First-principles data

added chlorine atom in amorphous Ta50Si20N30, in one cell, at the most stable site, with nearby atoms Ta 2.48, Ta 2.48, Ta 2.55, N 2.75, N 2.78, N 2.81, Ta 2.89, Ta 3.04 Å away | r2SCAN (remark: a most stable site has a host atom moved to another place, and a lower one may have been missed; a learned potential made the glass) | vibrational frequency of Cl in the fixed host (lowest of three modes) 213 cm⁻¹ | vibrational frequency of Cl in the fixed host (middle of three modes) 261 cm⁻¹ | vibrational frequency of Cl in the fixed host (highest of three modes) 346 cm⁻¹
subsurface interstitial Cl under the Co/Si-terminated CoSi2(110) surface, 1.2 Cl atoms/nm², most stable site up to 2.15 Å deep | rev-vdW-DF2 (remark: metastable, as a structure with a displaced host atom lies over 1 eV lower) | vibrational frequency of Cl in the fixed host (lowest of three modes) 221 cm⁻¹ | vibrational frequency of Cl in the fixed host (middle of three modes) 299 cm⁻¹ | vibrational frequency of Cl in the fixed host (highest of three modes) 394 cm⁻¹
an extra Cl atom in amorphous W36Si14N50, in one cell, at the most stable site, with nearby atoms Si 2.12, W 2.53, W 3.14 Å away | r2SCAN (remark: a most stable site has a host atom moved to another place, and a lower one may have been missed; a learned potential made the glass) | vibrational frequency of Cl in the fixed host (lowest of three modes) 194 cm⁻¹ | vibrational frequency of Cl in the fixed host (middle of three modes) 263 cm⁻¹ | vibrational frequency of Cl in the fixed host (highest of three modes) 351 cm⁻¹